DFT (r2SCAN) gives Sn8AuCo (C222, No. 21) (remark: doubtful: it includes the strain energy of another functional's geometry) an energy of formation of 0.1 eV/atom. PET-OMat-S (machine-learned potential) predicts that SnHg3S2Te2 (P4/mmm, No. 123) has an energy of formation of 0.0 eV/atom. DFT (r2SCAN) predicts that WNbO4 (Cmmm, No. 65) (remark: doubtful: it includes the strain energy of another functional's geometry) has an energy of formation of -2.3 eV/atom. MACE-MPA-0 (machine-learned potential) predicts that MoCrC2 (P4/mmm, No. 123) has an energy of formation of 0.2 eV/atom.